Simulation summary

DFT (PBEsol) gives a neutral Ge vacancy (site 2 of 5) in Sn3Ge5 in Cm (32-atom cell, Ge-rich) a formation energy E_f of 1.24 eV. DFT (r2SCAN) gives a neutral Vac_V center (next to 8 V) in V3W in Fm-3m, cubic (W-rich case, periodic cell with 32 atoms) a formation energy E_f of 3.09 eV. hybrid DFT (HSE06) gives a neutral V_Mo center (6-fold site) in Mo9NiSi6 in C2, monoclinic (32-atom simulation cell, with respect to the elemental phases) (remark: doubtful: it includes the strain energy of another functional's geometry) a formation energy E_f of 0.65 eV. DFT (PBEsol) gives a neutral Ir_Cu center in Ir2CuZn5 in I4/mmm, tetragonal (32-atom simulation cell, with respect to the elemental phases) (remark: doubtful) a formation energy E_f of 0.16 eV. MACE-MPA-0 (machine-learned potential) gives a neutral Hf_Cu center (13-fold site) in Hf5Cu3 in P4/mmm, tetragonal (Hf-rich case, periodic cell with 32 atoms) a formation energy E_f of 0.91 eV. DFT (PBEsol) predicts that a neutral Ga_Ta center in TaPd9Ga2 in P4/mmm, tetragonal (48-atom simulation cell, with respect to the elemental phases) has a formation energy E_f of 0.69 eV. hybrid DFT (HSE06) predicts that a neutral vanadium-on-Hf antisite in HfTi2VN4 in P4mm, tetragonal (32-atom simulation cell, with respect to the elemental phases) (remark: doubtful: it includes the strain energy of another functional's geometry) has a formation energy E_f of -2.40 eV. DFT (PBEsol) gives a neutral In_Rh center in IrRhIn2 in P4/mmm, tetragonal (32-atom simulation cell, with respect to the elemental phases) a formation energy E_f of 2.44 eV. hybrid DFT (HSE06) gives a neutral V_Pd center (6-fold site) in Sr3Pd8Au in C2/m, monoclinic (36-atom simulation cell, with respect to the elemental phases) (remark: doubtful: it includes the strain energy of another functional's geometry) a formation energy E_f of 0.90 eV. hybrid DFT (HSE06) predicts that a neutral V_Ir center in NbIrCu4 in F-43m, cubic (24-atom simulation cell, with respect to the elemental phases) (remark: doubtful: it includes the strain energy of another functional's geometry) has a formation energy E_f of 4.16 eV. r2SCAN+D3(BJ) predicts that a neutral Ta-on-Hf antisite in HfTaSSe3 in P3m1 (24-atom cell, from the pure elements) has a formation energy E_f of 1.84 eV. r2SCAN+rVV10 predicts that a neutral V_O center (2-fold site) in PbHfO3 in Ima2, orthorhombic (30-atom simulation cell, with respect to the elemental phases) has a formation energy E_f of 5.58 eV.